DFT results

Calculations on CoGeTe in Pbca, No. 61 (temperature: 600, doping: 21) with r²SCAN with spin-orbit coupling yield a conductivity mass with 10²¹ electrons per cm³ at 600 K of 1.08 mₑ, a peak power factor with electrons at 600 K for 10 fs of 16.4 μW/(cm K²), a peak power factor with electrons at 600 K for 10 fs along the best axis of 25.7 μW/(cm K²), a conductivity mass with 10²¹ holes per cm³ at 600 K of 1.53 mₑ, a peak power factor with holes at 600 K for 10 fs of 20.1 μW/(cm K²) and a peak power factor with holes at 600 K for 10 fs along the best axis of 28.5 μW/(cm K²).
With r²SCAN with spin-orbit coupling, we obtain for Zr2FeNiSb2 in I-42d (temperature: 600, doping: 21) a conductivity mass with 10²¹ electrons per cm³ at 600 K of 1.22 mₑ, a peak power factor with electrons at 600 K for 10 fs of 20.9 μW/(cm K²), a peak power factor with electrons at 600 K for 10 fs along the best axis of 26.2 μW/(cm K²), a conductivity mass with 10²¹ holes per cm³ at 600 K of 2.03 mₑ, a peak power factor with holes at 600 K for 10 fs of 60.3 μW/(cm K²) and a peak power factor with holes at 600 K for 10 fs along the best axis of 88.2 μW/(cm K²).
Calculations on RaSr2PbTe4 in Cmmm, No. 65 (temperature: 600, doping: 21) with r²SCAN with spin-orbit coupling yield a conductivity mass with 10²¹ electrons per cm³ at 600 K of 0.78 mₑ, a peak power factor with electrons at 600 K for 10 fs of 17.6 μW/(cm K²), a peak power factor with electrons at 600 K for 10 fs along the best axis of 36.5 μW/(cm K²), a conductivity mass with 10²¹ holes per cm³ at 600 K of 1.64 mₑ, a peak power factor with holes at 600 K for 10 fs of 42.8 μW/(cm K²) and a peak power factor with holes at 600 K for 10 fs along the best axis of 46.4 μW/(cm K²).